sodium europium iron hydride NaEuFeH$_6$ (space group F$\bar{4}$3m, no. 216) by DFT (r2SCAN) → mean Bader charge (Na) 0.85 e, mean Bader charge (Eu) 1.61 e, mean Bader charge (Fe) 0.54 e, mean Bader charge (H) -0.50 e
sodium barium scandium bromide NaBaScBr$_6$ (space group P$\bar{3}$1c, no. 163) by r²SCAN+rVV10 → mean electron mass 15.00 electron masses
Ca$_2$Pd$_4$Zn$_5$ intermetallic (space group Fmmm, no. 69) by DFT (r2SCAN) → width of hyperbolic range 0.00 eV, mean interband ε2 from 800 to 2500 nm 43
tantalum iron silicide TaFeSi (space group P$\bar{6}$2m, no. 189) by DFT (r2SCAN) → volume 13.6 Å³ per atom
bismuth indium selenide Bi$_2$In$_2$Se$_5$ (space group P$\bar{3}$m1, no. 164) by r²SCAN+rVV10 → colour CIELAB (L*) 75, colour CIELAB (a*) 1, colour CIELAB (b*) 0.00, colour CIELAB (C*) 1
SrYbH2Cl2 (space group P4mm) by DFT (r2SCAN) → electron mass (in the ab plane) 0.48 m_e, electron mass (along c) 0.86 m_e
barium europium silver phosphide BaEuAg$_2$P$_2$ (space group P$\bar{3}$m1, no. 164) by hybrid DFT (HSE06) → calculated band gap 0.37 eV
Sr$_3$Pd$_2$Ag intermetallic (space group Pnma, no. 62) by DFT (r2SCAN) → volume 29.1 Å³ per atom
SrSc$_2$MgAu$_4$ intermetallic (space group R$\bar{3}$m, no. 166) by DFT (r2SCAN) → width of hyperbolic range 0.00 eV, mean interband ε2 from 800 to 2500 nm 46
D03 triiron silicide by DFT (r2SCAN) → reflectance (450 nm) 55 %, reflectance (550 nm) 63 %, reflectance (633 nm) 63 %, reflectance (650 nm) 60 %
C13H14N6O6 (space group P-1) by r²SCAN+rVV10 → electrons per atom (filled shells, N 2p) 3.3, band centre from the valence band top (filled shells, N 2p) -5.19 eV
Sr$_3$CuSb$_2$O$_9$ (space group C2/m, no. 12) by r²SCAN shifted to the HSE06 gap → refractive index at long wavelengths 1.99, electronic permittivity 3.94, refractive index at 589 nm 2.08, birefringence at long wavelengths 0.022, birefringence at 589 nm 0.033, onset of direct absorption at 1 per μm 2.29 eV
LaCuPBr (space group R-3m) by r²SCAN+rVV10 shifted to the HSE06 gap → refractive index at 589 nm (across c) 3.77, refractive index at 589 nm (along c) 3.70
WNi$_{12}$Ga$_3$ intermetallic (space group P4/mmm, no. 123) by DFT (r2SCAN) → net moment 0.07 μB per atom
Ca2MoF8 (space group C2/m) by r²SCAN+U shifted to the HSE06 gap → refractive index at long wavelengths 1.56, electronic permittivity 2.42, refractive index at 589 nm 1.57, birefringence at long wavelengths 0.031, birefringence at 589 nm 0.037, Abbe number 43
La$_2$Cu$_2$In intermetallic (space group Cmmm, no. 65) by DFT (r2SCAN) → plasma frequency 3.85 eV, rms Fermi velocity 4.30 ×10⁵ m/s, resistivity times mean free path 15.1 ×10⁻¹⁶ Ω m², lowest plasma frequency 3.00 eV, highest plasma frequency 4.32 eV, resistivity times mean free path along best axis 12.7 ×10⁻¹⁶ Ω m²
K$_2$ZrSe$_2$S (space group C2/c, no. 15) by r²SCAN+rVV10 → electron mass (at 3° from c) 0.45 m_e, electron mass (at 3° from the normal to the bc plane) 2.1 m_e, electron mass (along b) 6.2 m_e
Ta$_5$Ru$_6$Pd intermetallic (space group Immm, no. 71) by DFT (r2SCAN) → absorption of a small sphere in water (400 to 700 nm) 6.7 μm²/μm³, absorption of a small sphere in water (700 to 1350 nm) 3.0 μm²/μm³
LiLaGeO$_4$ (space group Pbcn, no. 60) by r²SCAN + spin-orbit coupling → valence spin splitting 0.00 meV, valence spin splitting coefficient α 0.00 eV Å, conduction spin splitting 0.00 meV, conduction spin splitting coefficient α 0.00 eV Å
TmRh4B4 (space group P42/nmc) by DFT (r2SCAN) → colour CIELAB (L*) 77, colour CIELAB (a*) 3, colour CIELAB (b*) -1, colour CIELAB (C*) 3
Mg$_7$Ag intermetallic (space group I4/mmm, no. 139) by DFT (r2SCAN) → nearest neighbours (Mg–Ag) 3.02 Å, nearest neighbours (Mg–Mg) 3.02 Å
barium copper mercury oxide Ba$_3$Cu$_2$HgO$_6$ (space group P4/mmm, no. 123) by r²SCAN+U → net moment 0.00 μB per atom
Sr$_4$Cu$_3$Zn intermetallic (space group Pmm2, no. 25) by DFT (r2SCAN) → resistivity times mean free path along worst axis 31.9 ×10⁻¹⁶ Ω m²
indium rhodium oxide In$_2$Rh$_2$O$_7$ (space group Fd$\bar{3}$m, no. 227) by DFT (r2SCAN) → states at the Fermi level per eV per atom of its element (In 5s) 0.081, states at the Fermi level per eV per atom of its element (In 5p) 0.059, states at the Fermi level per eV per atom of its element (Rh 4d) 1.23, states at the Fermi level per eV per atom of its element (O 2p) 0.20
YPdGa$_6$ intermetallic (space group P4/mmm, no. 123) by DFT (r2SCAN) → states at the Fermi level 0.27 per eV per atom
Ac3ZnFe2O9 (space group P-3m1) by r²SCAN+U → site moments (Fe) 3.74 μB
potassium indium titanium bromide KIn$_2$TiBr$_6$ (space group P$\bar{1}$, no. 2) by r²SCAN+U+rVV10 → mean Bader basin volume (K) 22.0 Å³, mean Bader basin volume (In) 35.1 Å³, mean Bader basin volume (Ti) 10.3 Å³, mean Bader basin volume (Br) 37.9 Å³
calcium yttrium hydride CaY$_2$H$_8$ (space group Immm, no. 71) by DFT (r2SCAN) → volume 9.6 Å³ per atom
EuBrCl2 (space group Pm) by r²SCAN+rVV10 → volume 26.3 Å³ per atom
Ac$_2$Fe$_2$Si$_2$C (space group C2/m, no. 12) by DFT (r2SCAN) → band centre from the Fermi level (filled shells, Si 3p) -2.66 eV, electrons per atom (filled shells, C 2p) 3.2, band centre from the Fermi level (filled shells, C 2p) -3.39 eV
Nb$_{12}$MoAl$_3$ intermetallic (space group Pmmm, no. 47) by DFT (r2SCAN) → width of hyperbolic range 0.00 eV, mean interband ε2 from 800 to 2500 nm 69
CsMnPuS3 (space group Cmcm) by hybrid DFT (HSE06) → calculated band gap 1.71 eV